At the rev-vdW-DF2 level, the H2/NiAl(110) adsorption system (Al/Ni-terminated, 4.3 N(CH3)2/nm² preadsorbed) (surface cell area 0.94 nm²) shows a q_Bader(ads) of 0.00 e, a ΔWF on adsorption of -0.01 eV and a highest harmonic vibrational frequency of the adsorbate of 4281 cm-1.
At the rev-vdW-DF2 level, HI adsorbed on Ni/Si-terminated NiSi(111) precovered with 6.0 I per nm² (1.16 nm² cell) (remark: an adsorbed state may be short-lived) shows a q_Bader(ads) of -0.03 e, a ΔWF on adsorption of 0.15 eV and a highest harmonic vibrational frequency of the adsorbate of 1996 cm-1.
At the r2SCAN+rVV10 level, Si(OEt)4 adsorbed on hydroxylated wurtzite ZnO(0001), with 5.6 bridging OH per nm² (coverage 0.92 × 10¹⁴ cm⁻², molecular state) (remark: the slab has an unscreened polarization field; a bond of the surface opens) shows a total Bader charge summed over the adsorbate atoms, net of nuclear charge of 0.05 e and a ΔE_vac on adsorption of 0.79 eV.
At the r2SCAN+rVV10 level, ZrCp(NMe2)3 adsorbed on GaN(0001), with OH on three in four of the top Ga atoms and H2O on the rest (coverage 0.95 × 10¹⁴ cm⁻², molecular state) (remark: the slab has an unscreened polarization field; the surface is metastable, as it has a lower form) shows a total Bader charge summed over the adsorbate atoms, net of nuclear charge of 0.03 e and a ΔE_vac on adsorption of -0.20 eV.
According to rev-vdW-DF2, atomic I adsorbed on Si-terminated tetragonal WSi2(112) precovered with 9.6 CO per nm² (1.24 nm² cell) (remark: the surface itself rearranges; the layer rearranges into a lower form than its reference; the layer has a lower arrangement that the search missed; the search may have missed a lower arrangement of the layer; may include a further rebuilding of the surface; the layer is metastable) has a q_Bader(ads) of -0.41 e, a ΔWF on adsorption of -0.05 eV and a highest harmonic vibrational frequency of the adsorbate of 141 cm-1.
At the rev-vdW-DF2 level, H2 at Ni-terminated Ni2Si(100) (δ phase, b < a < c axis convention) precovered by 11.5 H per nm² (surface cell area 1.05 nm²) shows a q_Bader(ads) of 0.00 e, a ΔWF on adsorption of -0.32 eV and a highest harmonic vibrational frequency of the adsorbate of 3053 cm-1.
At the rev-vdW-DF2 level, additional H atom adsorbed on the Al-terminated (100) surface of RuAl carrying 11.2 preadsorbed H per nm² (surface cell area 1.61 nm²) shows a q_Bader(ads) of -0.68 e, a ΔWF on adsorption of 0.22 eV and a highest harmonic vibrational frequency of the adsorbate of 1830 cm-1.
According to rev-vdW-DF2, IrCl on N-precovered Ir(111) (3.9 N/nm²) (surface cell area 1.03 nm²) has a q_Bader(ads) of 0.18 e, a ΔWF on adsorption of 0.06 eV and a highest harmonic vibrational frequency of the adsorbate of 387 cm-1.